Calculated properties

hexagonal La₂O₃ (P3̄m1, No. 164), O vacancy, charge +1, spin 1/2, on the O site with 6 La at a mean 2.73 Å, about D3d symmetry, nucleus: La with 6 O at 2.30 to 2.72 Å, with the most spin, mean of 6 alike by DD-PBE0 on HSE06 geometries (remark: the isotropic part lacks core polarization) -> isotropic ¹³⁹La hyperfine coupling a 124 MHz, axial ¹³⁹La hyperfine coupling b (A∥ = a + 2b) 21.6 MHz
alpha-Al₂O₃, La dopant on an Al site, charge +2, spin 1, about C1 symmetry, nucleus: La with 10 O at 2.13 to 3.02 Å, part of the defect, 4.14 Å from the atom with the most spin by DD-PBE0 on HSE06 geometries (remark: the isotropic part lacks core polarization) -> isotropic ¹³⁹La hyperfine coupling a 77.3 MHz, axial ¹³⁹La hyperfine coupling b (A∥ = a + 2b) 20.3 MHz
HfZrO₄ (Pc, No. 7), La dopant on a Hf site, polar orthorhombic phase, Hf and Zr in alternate (001) planes, charge +1, spin 1, about C1 symmetry, nucleus: La with 8 O at 2.29 to 3.04 Å, part of the defect, 4.7 Å from the atom with the most spin by DD-PBE0 on HSE06 geometries (remark: a lower, rearranged state exists; the defect's images may have set the spin's place; the isotropic part lacks core polarization) -> isotropic ¹³⁹La hyperfine coupling a 67.2 MHz, axial ¹³⁹La hyperfine coupling b (A∥ = a + 2b) 21.8 MHz
monoclinic HfO2 (P21/c), La on Hf's site next to a vacancy of O, charge -2, spin 1/2, on the O site with 3 Hf at a mean 2.08 Å, about C1 symmetry, nucleus: La with 7 O at 2.25 to 3.15 Å, part of the defect, 3.49 Å from the atom with the most spin by DFT-HSE06 (remark: hardly checked against measurements for such a metal; the isotropic part lacks core polarization) -> isotropic ¹³⁹La hyperfine coupling a -29.2 MHz, axial ¹³⁹La hyperfine coupling b (A∥ = a + 2b) 5.95 MHz